Computed values

Task: estimate the r²SCAN result for MgCdV2O6 in P21/m.
Answer: bulk modulus B 103 GPa

Q: What does r2SCAN+rVV10 give for La2CuInSe5 in No. 36?
A: The bulk modulus B is 74 GPa.

Q: What does r²SCAN give for CaRu4Ge4Sb2 in I-42m (no spin)?
A: The bulk modulus B is 142 GPa.

Q: What does r2SCAN+rVV10 give for Ni2PdO6 in No. 162?
A: The bulk modulus B is 83 GPa.

Q: What does r²SCAN give for ScZrTi2As2 in No. 107?
A: The bulk modulus B is 130 GPa.

Task: estimate the r²SCAN result for YNi3Zn2 in No. 191 (ISPIN = 1).
Answer: bulk modulus B 135 GPa

Task: estimate the r2SCAN+rVV10 result for Ba2ZnAs2 in No. 72.
Answer: bulk modulus B 43 GPa

Task: estimate the r²SCAN result for RuGaAl in No. 129.
Answer: bulk modulus B 183 GPa

Q: What does r²SCAN give for MgTi(BO3)2 in No. 148?
A: The bulk modulus B is 158 GPa.

Q: What does r²SCAN give for NiZnAs in No. 216?
A: The bulk modulus B is 116 GPa.

Q: What does PBE give for HoVRu4Ge2 in No. 141 (ISPIN = 1)?
A: The bulk modulus B is 199 GPa.

Q: What does r²SCAN give for Li3Lu3C2Cl4 in No. 164?
A: The bulk modulus B is 63 GPa.

Q: What does r²SCAN give for TaCrSi in No. 62 (ISPIN = 1)?
A: The bulk modulus B is 236 GPa.

Q: What does r²SCAN give for Mn2Fe8C in No. 51?
A: The bulk modulus B is 149 GPa.

Q: What does r2SCAN+rVV10 give for KGeBr3 in Cmcm?
A: The bulk modulus B is 27 GPa.

Task: estimate the r2SCAN+rVV10 result for Ba(OH)Cl·2H2O in No. 129.
Answer: bulk modulus B 32 GPa